Simulation summary

[r²SCAN] As2 Sr1 Zn2 in P-3m1: mean net atomic charge of Sr from Bader analysis = 1.43 e, mean net atomic charge of Zn from Bader analysis = 0.56 e, mean net atomic charge of As from Bader analysis = -1.27 e
[r²SCAN+rVV10] Cl2 Cs2 Pu1 Se2 in I4/mmm: magnitude of the spin contribution to the plutonium magnetic moment in the presence of SOC = 3.92 μ_B, magnitude of the spin contribution to the selenium magnetic moment in the presence of SOC = 0.13 μ_B, net spin moment μ_S from a spin-orbit calculation = 3.85 μB per formula unit
[HSE06] Cl8 Fe2 Hg1 in C2/m: calculated bandgap = 3.23 eV
[r²SCAN] Co1 S1 Y2 in Cmcm: nearest-neighbour Co–Co distance = 2.24 angstrom, distance between the nearest yttrium and sulfur atoms = 2.73 angstrom
[r²SCAN] Ni1 Sn7 Y3 in Amm2: CIELAB lightness L* = 82, a* value = 0.00, b* = 1, chroma (C*_ab) = 1
[r²SCAN+rVV10] Br8 Ge3 Pb1 in R-3m: calculated minimum direct energy gap = 2.48 eV, calculated band gap in the presence of spin-orbit coupling = 2.36 eV
[r²SCAN+rVV10] C10H5Cl2NO2 in P-1: band-gap shift per unit pressure = -119 meV/GPa, calculated volume deformation potential of the band gap a_V = 1.51 eV, calculated direct-gap volume deformation potential a_V = 1.51 eV, bulk modulus = 12.7 GPa
[r²SCAN] Fe4 Ga4 La3 in I-43m: distance between the nearest iron and gallium atoms = 2.47 angstrom, distance between the nearest lanthanum and gallium atoms = 3.17 angstrom
[r²SCAN] In1 Ni1 Tb1 in P-62m: V_zz(In) = -3.64 ×10²¹ V/m², EFG asymmetry parameter η at the In site = 0.30, size of the In NMR quadrupolar coupling C_Q = 67.9 MHz, maximum indium nuclear quadrupole resonance (NQR) frequency = 11.2 MHz
[r²SCAN+rVV10] BaCrSe2 in P4/nmm: largest local spin moment inside an integration sphere = 3.42 μ_B
[r²SCAN] La8CoNi2 in C2/m: shear modulus = 12.4 GPa, Young's modulus (Y) = 32.1 GPa, ν = 0.29, mass density = 6.28 g/cm³, bulk modulus = 25.0 GPa, A^U = 1.0
[r²SCAN+rVV10] Bi1 Mg2 Sb1 Sr1 in P3m1: distance between the nearest magnesium and antimony atoms = 2.89 angstrom, distance between the nearest magnesium and bismuth atoms = 2.91 angstrom, distance between the nearest strontium and antimony atoms = 3.39 angstrom
[r²SCAN+U+rVV10] C4H6MnO5 in Pna21: largest local spin moment inside an integration sphere = 4.21 μ_B, average spin splitting within 1 eV below the valence band maximum = 0.004 eV, splitting between spin-up and spin-down bands averaged over the bottom 1 eV of empty states = 0.009 eV, stabilization energy of the best altermagnetic state over the best competing magnetic state = 0.8 meV per magnetic atom
[r²SCAN] Ag1 F8 Na2 Rh1 in Cmmm: separation of the two highest valence bands in the VBM spin channel = 0.11 eV
[HSE06] Br9 Rb3 V2 in P63/mmc: maximum absolute local magnetic moment on V (atomic-sphere integration) = 1.80 μ_B
[r²SCAN] F2 La1 Nd1 S2 in P4mm (remark: 4f levels left out): calculated bandgap = 1.81 eV
[r²SCAN] Ir1 Ru1 in Pmmn: imaginary part of the dielectric constant due to interband transitions at 3 eV = 29, imaginary part of the dielectric constant due to interband transitions at 5 eV = 8.8
[r²SCAN+rVV10] Br2 Cd1 Cl6 Ga2 in P-3: ab-plane effective electron mass = 0.51 m0, electron effective mass m_e* along the c direction = 0.42 m0
[r²SCAN+U] Co1 O4 Te1 in P21/c: n-type DOS effective mass = 0.43 m0, effective DOS N_c (T = 300 K) = 7e+18 cm⁻³, spacing of the two lowest conduction bands in the spin channel of the CBM = 0.99 eV, hole effective mass = 6.7 m0, m*_DOS,h = 11 m0, N_v at room temperature = 8.7e+20 cm⁻³
[r²SCAN] Br2 Eu1 H2 O2 Sr1 in Cm: separation of the two highest valence bands in the VBM spin channel = 0.00 eV
[r²SCAN] Pd1 Ru2 Sc3 in P4/mmm: CIELAB lightness L* = 72, a* value = 8, b* = 3, chroma (C*_ab) = 8
[r²SCAN+rVV10] YPSe3S in P-1: V/N = 26.1 Å³ per atom
[r²SCAN] P2 Sc6 Se3 Te1 in C2/m: Sc 3d PDOS at E_F (states/eV/Sc atom) = 0.62, P 3p PDOS at E_F (states/eV/P atom) = 0.024, Te 5s PDOS at E_F (states/eV/Te atom) = 0.003, Te 5p PDOS at E_F (states/eV/Te atom) = 0.048, Se 4p PDOS at E_F (states/eV/Se atom) = 0.040
[r²SCAN+rVV10] Sr3AlSb3 in Cmce: distance between the nearest aluminum and antimony atoms = 2.68 angstrom, distance between the nearest strontium and aluminum atoms = 3.29 angstrom, distance between the nearest strontium and antimony atoms = 3.33 angstrom